Formula & Symmetry & System & Functional & Remark & Isotropic ¹¹⁹Sn hyperfine coupling constant A$_{iso}$ [MHz] & ¹¹⁹Sn dipolar hyperfine coupling T (A∥ = a$_{iso}$ + 2T) [MHz] \\
\hline
rutile SnO2 & P42/mnm & Al on Sn's site next to Nb on Sn's site, charge +1, spin 1/2, about Cs symmetry, nucleus: Sn with 6 O at 2.01 to 2.22 Å, 2.22 Å from the atom with the most spin & HSE06 & the isotropic part lacks core polarization & 91.8 & 4.72 \\